* single Na atom inserted into an organosilicate glass network (SiCOH) with a 2:3 ratio of methyl groups to Si atoms, charge +1, mean over cells: DD-PBE0 on r2SCAN geometries (remark: not checked against measurements; the glass is a bond-switching model) E_m (10 Å, from lowest-energy site) 0.77 eV
* an extra Cu atom in amorphous InGaZnO4, charge +1, mean over cells: HSE06 on r2SCAN geometries (remark: not checked against measurements; a learned potential made the glass; a lower path may be missing) E_m (10 Å, from lowest-energy site) 1.78 eV
* Cu atom dissolved interstitially in amorphous ZrO2, charge +1, mean over cells: DD-PBE0 on r2SCAN geometries (remark: not checked against measurements; a learned potential made the glass) E_m (10 Å, from lowest-energy site) 2.19 eV
* interstitial Ga in organosilicate glass (SiCOH), CH3/Si = 1/3, charge +1, mean over cells: PBEsol on r2SCAN geometries (remark: not checked against measurements; the glass is a bond-switching model) E_m (10 Å, from lowest-energy site) 0.50 eV
* an extra Ir atom in organosilicate glass (SiCOH) with two methyl groups to three Si, charge +1, mean over cells: DD-PBE0 on r2SCAN geometries (remark: not checked against measurements; the glass is a bond-switching model; a saddle is unconfirmed; a lower path may be missing) E_m (10 Å, from lowest-energy site) 3.03 eV
* an extra K atom in amorphous Zr2Al2O7, charge +1, mean over cells: DD-PBE0 on r2SCAN geometries (remark: not checked against measurements; a learned potential made the glass; a lower path may be missing) E_m (10 Å, from lowest-energy site) 3.83 eV
* Co interstitial in hydrogenated amorphous silicon nitride (a-SiN:H, 20 at.% H), charge +1, mean over cells: r2SCAN+rVV10 on r2SCAN geometries (remark: not checked against measurements; the glass is a bond-switching model) E_m (10 Å, from lowest-energy site) 1.62 eV
* Al atom dissolved interstitially in amorphous Y2Si2O7, charge +1, mean over cells: DD-PBE0 on r2SCAN geometries (remark: not checked against measurements; a learned potential made the glass; a lower path may be missing; charge or spin leaves the guest in some cells; an electronic state is unsure) E_m (10 Å, from lowest-energy site) 4.59 eV
* an extra Cu atom in amorphous GeS2, charge +1, mean over cells: r2SCAN+rVV10 on r2SCAN geometries (remark: not checked against measurements; a learned potential made the glass; the guest binds to a flaw of the glass in some cells) E_m (10 Å, from lowest-energy site) 0.74 eV
* single Co interstitial in borosilicate glass containing four B per 15 Si atoms, charge +1, mean over cells: PBEsol on r2SCAN geometries (remark: not checked against measurements; the glass is a bond-switching model) E_m (10 Å, from lowest-energy site) 0.68 eV
* extra Ru atom in OSG (SiCOH) with a methyl group on every Si, charge 0, mean over cells: r2SCAN meta-GGA (remark: not checked against measurements; the glass is a bond-switching model; a saddle is unconfirmed; a lower path may be missing; an electronic state is unsure) E_m (10 Å, from lowest-energy site) 3.37 eV
* single Li interstitial in borosilicate glass containing four B per 15 Si atoms, charge +1, mean over cells: HSE06 on r2SCAN geometries (remark: not checked against measurements; the glass is a bond-switching model) E_m (10 Å, from lowest-energy site) 0.67 eV
* Ru atom dissolved interstitially in amorphous AlN, charge 0, mean over cells: DD-PBE0 on r2SCAN geometries (remark: not checked against measurements; a learned potential made the glass; charge or spin leaves the guest in some cells) E_m (10 Å, from lowest-energy site) 3.31 eV
* single Cu atom inserted into an organosilicate glass network (SiCOH) with a 2:3 ratio of methyl groups to Si atoms, charge +1, mean over cells: DD-PBE0 on r2SCAN geometries (remark: not checked against measurements; the glass is a bond-switching model) E_m (10 Å, from lowest-energy site) 0.66 eV
* Mo atom dissolved interstitially in amorphous Zr2Al2O7, charge 0, mean over cells: DD-PBE0 on r2SCAN geometries (remark: not checked against measurements; a learned potential made the glass; an electronic state is unsure) E_m (10 Å, from lowest-energy site) 3.97 eV
* K atom dissolved interstitially in amorphous AlN, charge +1, mean over cells: r2SCAN+rVV10 on r2SCAN geometries (remark: not checked against measurements; a learned potential made the glass; a lower path may be missing) E_m (10 Å, from lowest-energy site) 4.53 eV
* an extra Li atom in amorphous ZrO2, charge +1, mean over cells: HSE06 on r2SCAN geometries (remark: not checked against measurements; a learned potential made the glass) E_m (10 Å, from lowest-energy site) 2.26 eV
* Mg atom dissolved interstitially in amorphous SiO2, charge +2, mean over cells: PBEsol on r2SCAN geometries (remark: not checked against measurements; a learned potential made the glass) E_m (10 Å, from lowest-energy site) 1.23 eV
* interstitial Na atom in a-SiO2 with an OH:Si ratio of 1:6, charge +1, mean over cells: r2SCAN meta-GGA (remark: not checked against measurements; the glass is a bond-switching model) E_m (10 Å, from lowest-energy site) 0.60 eV
* an extra Cu atom in amorphous SiO2 of low density, charge +1, mean over cells: r2SCAN meta-GGA (remark: not checked against measurements; the glass is a bond-switching model) E_m (10 Å, from lowest-energy site) 0.84 eV
* Mo atom dissolved interstitially in amorphous Al2O3, charge +3, mean over cells: r2SCAN+rVV10 on r2SCAN geometries (remark: not checked against measurements; a learned potential made the glass; a lower path may be missing) E_m (10 Å, from lowest-energy site) 4.84 eV
* an extra Tl atom in hydrogenated amorphous silicon nitride (SiN:H) with 20% H, charge +1, mean over cells: r2SCAN meta-GGA (remark: not checked against measurements; the glass is a bond-switching model; the guest binds to a flaw of the glass in some cells) E_m (10 Å, from lowest-energy site) 2.70 eV
* Mo atom dissolved interstitially in amorphous Si4O5N2, charge +1, mean over cells: HSE06 on r2SCAN geometries (remark: not checked against measurements; a learned potential made the glass; a saddle is unconfirmed; an electronic state is unsure) E_m (10 Å, from lowest-energy site) 2.39 eV
* Sn atom dissolved interstitially in amorphous Al2O3, charge +2, mean over cells: HSE06 on r2SCAN geometries (remark: not checked against measurements; a learned potential made the glass; a lower path may be missing) E_m (10 Å, from lowest-energy site) 4.47 eV